DFT results

Formula  System  Theory  Remark  Quadrupole coupling C_Q of ¹⁷O [MHz]  Field-gradient asymmetry η
InGaZnO4 in the amorphous state  O atom (bonded to 3 In; 2.80 Å from the defect) at an O vacancy holding one H (charge +1; as H on metal; the missing O was bonded to 2 In and 1 Ga; nearest metals Ga at 1.9 Å, In at 2.1 Å, In at 2.7 Å, In at 3.5 Å and In at 3.6 Å)  r²SCAN  such values missed their lab check; a learned potential made the glass  5.28  0.63